DFT results

Compound, Symmetry, Case, Method, Remark, Average outward relaxation of the first-neighbor shell around the defect [Å], Largest host-atom relaxation distance [Å]
CaIr4Zn8, I4/mmm, "neutral Zn vacancy (next to 4 Ir and 6 Zn), 26-atom cell", r2SCAN, -, -0.029, 0.079
HfZr2Cu, P4/mmm, "neutral Cu-on-Zr antisite, 32-atom cell", r2SCAN, -, -0.093, 0.339
ZrPt6Zn5, "C2/m, monoclinic", "neutral platinum monovacancy (V_Pt) (next to 4 Pt, 7 Zn and 1 Zr), periodic cell with 36 atoms", r2SCAN, -, -0.042, 0.120
Na2MnGeO4, "Pc, monoclinic", "neutral germanium monovacancy (V_Ge), periodic cell with 32 atoms", r2SCAN, -, 0.456, 0.965
Ga3Al3N5P, "Cm, monoclinic", "neutral gallium monovacancy (V_Ga) (site 3 of 3), periodic cell with 36 atoms", r2SCAN, -, 0.312, 0.318
TiTaMo2, "P4/mmm, tetragonal", "neutral tantalum monovacancy (V_Ta), periodic cell with 32 atoms", r2SCAN, -, -0.178, 0.179
ordered PbS0.75Se0.25, "P2/m, monoclinic", "neutral sulfur monovacancy (V_S) (site 2 of 3), periodic cell with 32 atoms", r²SCAN+rVV10, -, -0.076, 0.220
SrLa3Ti4O12, "Pmm2, orthorhombic", "neutral antisite strontium on the lanthanum sublattice (Sr_La) (site 3 of 3), periodic cell with 40 atoms", r2SCAN, -, 0.064, 0.083
MgZr3Pd12, "P4/mmm, tetragonal", "neutral zirconium monovacancy (V_Zr) (site 1 of 2), periodic cell with 32 atoms", r2SCAN, -, -0.025, 0.197
Ta2VPd9, "P4/mmm, tetragonal", "neutral tantalum monovacancy (v_Ta), periodic cell with 24 atoms", r2SCAN, not the ground state, 0.012, 0.239
ordered W0.75Mo0.25, "C2/m, monoclinic", "neutral tungsten monovacancy (V_W) (site 2 of 3), periodic cell with 32 atoms", r2SCAN, -, -0.016, 0.038
Hf3Au5, "P4/mmm, tetragonal", "neutral antisite gold on the hafnium sublattice (Au_Hf) (10-fold site), periodic cell with 32 atoms", r2SCAN, -, 0.037, 0.047
La4As3Se, "P2/c, monoclinic", "neutral arsenic monovacancy (V_As) (site 1 of 3), periodic cell with 32 atoms", r2SCAN, -, 0.054, 0.058
AsOF, "Pna21, orthorhombic", "neutral fluorine monovacancy (V_F), periodic cell with 24 atoms", r²SCAN+D3(BJ), -, -0.161, 0.270
KSr2InBr6, R3, "neutral Sr vacancy (site 1 of 2), 30-atom cell", PBEsol, -, 0.246, 0.888
Sn2Si6C7Ge, "Cm, monoclinic", "neutral silicon monovacancy (V_Si) (site 6 of 6), periodic cell with 32 atoms", r2SCAN, "doubtful: the cell, or its vacuum, may be too small for this result", 0.451, 0.847